Computed values

hafnia (P21/c), monoclinic baddeleyite, a < b < c, β = 100°, under negative hydrostatic pressure; r2SCAN (remark: past the peak, where the crystal may have given way); distance between the Hf-O neighbours that the load stretches most (at 3.2% mean linear strain) 2.622 Å